Simulation summary

r2SCAN meta-GGA gives CuPdPtHf [I-4m2, no. 119] ((001) plane strained biaxially by +2.4%, remaining dimensions unchanged) (remark: without LO-TO splitting) a top optical phonon of 160 cm-1.
HISS predicts that InZrSc2 [P4/mmm, no. 123] (remark: without LO-TO splitting) has a top optical phonon of 217 cm-1.
r2SCAN meta-GGA gives Pt2Au [P-3m1, no. 164] (lattice parameters set to IrPt2 values) a density of states within about 0.2 eV of the Fermi level of 1.122 states/eV per atom and a mean Fermi velocity of 4.312 10⁵ m/s.
PET-OMat-S (machine-learned potential) gives TaVP2 [P-3m1, no. 164] a shear modulus (Hill average) of 109.7 GPa, a Young's modulus (Hill average) of 269.0 GPa, an elastic constant C11 of 228.5 GPa, an elastic constant C12 of 84.49 GPa, an elastic constant C13 of 142.6 GPa and an elastic constant C33 of 346.2 GPa.
rVV10 predicts that Zr3S3Se2Te [R3, no. 146] (remark: without LO-TO splitting) has a top optical phonon of 289 cm-1.
DFT (PBEsol) predicts that ZnLi2SiSe4 [I-4, no. 82] has an energy of formation of -0.8 eV/atom.
DFT-LDA gives InGa3P3As [R3m] (remark: doubtful: it includes the strain energy of another functional's geometry) an energy of formation of -0.3 eV/atom.
PET-OMat-S (machine-learned potential) predicts that gray tin (elemental tin) (+1.6% [001] uniaxial strain, lateral dimensions fixed) has an energy relative to the unstrained cell of 1.334 meV/atom and a uniaxial stress, positive in tension of 0.693 GPa.
r²SCAN+D3(BJ) gives GaAgP2S6 [C2, no. 5] a hole mass (harmonic mean over directions) of 0.850 m_e.
PET-MAD-S 1.6 (machine-learned potential) predicts that double perovskite barium lutetium tantalate has a volume of 15 Å³/atom.
As measured, Ta2O5 (phase not stated) has an electronic permittivity of 4.84 (refractive index squared) and a refractive index of 2.27 (at 488 nm). r2SCAN meta-GGA predicts that ditantalum pentoxide [Cmmm, no. 65] has a lowest optical phonon at the zone centre (negative if imaginary) of -33.77 cm⁻¹, a mean electronic relative permittivity of 4.885 and a long-wavelength refractive index (mean over directions) of 2.210.
BEEF-vdW gives ZnTi2Zr3 [P4/mmm, no. 123] a lowest optical phonon at the zone centre (negative if imaginary) of 81.57 cm⁻¹.